Task: estimate the WC result for ZnCdIn4O8 in F-43m (remark: doubtful: it includes the strain energy of another functional's geometry).
Answer: energy of mixing from CdIn2O4 and ZnIn2O4 in the Fd-3m structure 10.06 meV/atom